First-principles data

According to r2SCAN + spin-orbit coupling, Ag2MgP2S6 (space group C2/c) has a magnitude of the valence-band spin splitting of 0.00 meV, a k-linear spin-splitting coefficient of the valence band of 0.00 eV Å, a conduction-band spin splitting of 0.00 meV and a spin-splitting coefficient αCB of 0.00 eV Å.
At the r2SCAN + spin-orbit coupling level, Ca3TeS2 (space group P-3m1, no. 164) shows a magnitude of the valence-band spin splitting of 0.00 meV, a k-linear spin-splitting coefficient of the valence band of 0.00 eV Å, a conduction-band spin splitting of 0.00 meV and a spin-splitting coefficient αCB of 0.00 eV Å.
At the r2SCAN + spin-orbit coupling level, Rb2Na4P6O18·6H2O (space group P-1, no. 2) shows a magnitude of the valence-band spin splitting of 0.00 meV, a k-linear spin-splitting coefficient of the valence band of 0.00 eV Å, a conduction-band spin splitting of 0.00 meV and a spin-splitting coefficient αCB of 0.00 eV Å.
At the r2SCAN + spin-orbit coupling level, Cs2Ba2US6 (space group C2/m, no. 12) shows a magnitude of the valence-band spin splitting of 0.00 meV, a k-linear spin-splitting coefficient of the valence band of 0.00 eV Å, a conduction-band spin splitting of 0.00 meV and a spin-splitting coefficient αCB of 0.00 eV Å.
At the r2SCAN + spin-orbit coupling level, CdIn2I2Cl2 (space group C2/m, no. 12) shows a magnitude of the valence-band spin splitting of 0.00 meV, a k-linear spin-splitting coefficient of the valence band of 0.00 eV Å, a conduction-band spin splitting of 0.00 meV and a spin-splitting coefficient αCB of 0.00 eV Å.
According to r2SCAN + spin-orbit coupling, CsV3O6(SeO3)2 (space group P63, no. 173) has a magnitude of the valence-band spin splitting of 0.00 meV and a conduction-band spin splitting of 0.00 meV.
According to r2SCAN + spin-orbit coupling, C3H5KN2O5 (space group Pnnm, no. 58) has a magnitude of the valence-band spin splitting of 0.00 meV, a k-linear spin-splitting coefficient of the valence band of 0.00 eV Å, a conduction-band spin splitting of 0.00 meV and a spin-splitting coefficient αCB of 0.00 eV Å.
At the r2SCAN + spin-orbit coupling level, Hf2ON2 (space group P1, no. 1) shows a magnitude of the valence-band spin splitting of 22 meV, a conduction-band spin splitting of 0.00 meV and a spin-splitting coefficient αCB of 0.06 eV Å.
According to r2SCAN + spin-orbit coupling, AgPdO2 (space group P2/m, no. 10) has a magnitude of the valence-band spin splitting of 0.00 meV, a k-linear spin-splitting coefficient of the valence band of 0.00 eV Å, a conduction-band spin splitting of 0.00 meV and a spin-splitting coefficient αCB of 0.00 eV Å.
At the r2SCAN + spin-orbit coupling level, Cs3HgCd2F9 (space group P-3m1, no. 164) shows a magnitude of the valence-band spin splitting of 0.00 meV, a k-linear spin-splitting coefficient of the valence band of 0.00 eV Å, a conduction-band spin splitting of 0.00 meV and a spin-splitting coefficient αCB of 0.00 eV Å.
At the r2SCAN + spin-orbit coupling level, RbHgGaF6 (space group P312, no. 149) shows a magnitude of the valence-band spin splitting of 16 meV, a k-linear spin-splitting coefficient of the valence band of 0.05 eV Å and a conduction-band spin splitting of 0.00 meV.
According to r2SCAN + spin-orbit coupling, RbBa2BiO5 (space group Immm, no. 71) has a magnitude of the valence-band spin splitting of 0.00 meV, a k-linear spin-splitting coefficient of the valence band of 0.00 eV Å, a conduction-band spin splitting of 0.00 meV and a spin-splitting coefficient αCB of 0.00 eV Å.
According to r2SCAN + spin-orbit coupling, Fr5AgSb2 (space group R-3m) has a magnitude of the valence-band spin splitting of 0.00 meV, a k-linear spin-splitting coefficient of the valence band of 0.00 eV Å, a conduction-band spin splitting of 0.00 meV and a spin-splitting coefficient αCB of 0.00 eV Å.
According to r2SCAN + spin-orbit coupling, argyrodite Cu7PS6 (space group P213, no. 198) has a magnitude of the valence-band spin splitting of 0.00 meV and a conduction-band spin splitting of 0.00 meV.
At the r2SCAN + spin-orbit coupling level, RbTl3Br8 (space group C2/m, no. 12) shows a magnitude of the valence-band spin splitting of 0.00 meV, a k-linear spin-splitting coefficient of the valence band of 0.00 eV Å, a conduction-band spin splitting of 0.00 meV and a spin-splitting coefficient αCB of 0.00 eV Å.
According to r2SCAN + spin-orbit coupling, Pb2SBr2 (space group Cmcm, no. 63) has a magnitude of the valence-band spin splitting of 0.00 meV, a k-linear spin-splitting coefficient of the valence band of 0.00 eV Å, a conduction-band spin splitting of 0.00 meV and a spin-splitting coefficient αCB of 0.00 eV Å.
At the r2SCAN + spin-orbit coupling level, ZnCrO4 (space group P21/c, no. 14) shows a magnitude of the valence-band spin splitting of 0.00 meV, a k-linear spin-splitting coefficient of the valence band of 0.00 eV Å, a conduction-band spin splitting of 0.00 meV and a spin-splitting coefficient αCB of 0.00 eV Å.
According to r2SCAN + spin-orbit coupling, C12H6O4S4 (space group P21/c, no. 14) has a magnitude of the valence-band spin splitting of 0.00 meV, a k-linear spin-splitting coefficient of the valence band of 0.00 eV Å, a conduction-band spin splitting of 0.00 meV and a spin-splitting coefficient αCB of 0.00 eV Å.
According to r2SCAN + spin-orbit coupling, K2CaThF8 (space group I-4m2, no. 119) has a magnitude of the valence-band spin splitting of 0.00 meV and a conduction-band spin splitting of 0.00 meV.
At the r2SCAN + spin-orbit coupling level, Cs2Na2ThO4 (space group C2/m, no. 12) shows a magnitude of the valence-band spin splitting of 0.00 meV, a k-linear spin-splitting coefficient of the valence band of 0.00 eV Å, a conduction-band spin splitting of 0.00 meV and a spin-splitting coefficient αCB of 0.00 eV Å.
According to r2SCAN + spin-orbit coupling, RhPSe (space group Pbca, no. 61) has a magnitude of the valence-band spin splitting of 0.00 meV, a k-linear spin-splitting coefficient of the valence band of 0.00 eV Å, a conduction-band spin splitting of 0.00 meV and a spin-splitting coefficient αCB of 0.00 eV Å.
According to r2SCAN + spin-orbit coupling, LiTlZn2O4 (space group I-42m, no. 121) has a magnitude of the valence-band spin splitting of 0.00 meV, a conduction-band spin splitting of 0.00 meV and a spin-splitting coefficient αCB of 0.05 eV Å.
According to r2SCAN + spin-orbit coupling, Cs3Mg2Br7 (space group I4/mmm) has a magnitude of the valence-band spin splitting of 0.00 meV, a k-linear spin-splitting coefficient of the valence band of 0.00 eV Å, a conduction-band spin splitting of 0.00 meV and a spin-splitting coefficient αCB of 0.00 eV Å.
At the r2SCAN + spin-orbit coupling level, NaGeNbO5 (space group P21/c, no. 14) shows a magnitude of the valence-band spin splitting of 0.00 meV, a k-linear spin-splitting coefficient of the valence band of 0.00 eV Å, a conduction-band spin splitting of 0.00 meV and a spin-splitting coefficient αCB of 0.00 eV Å.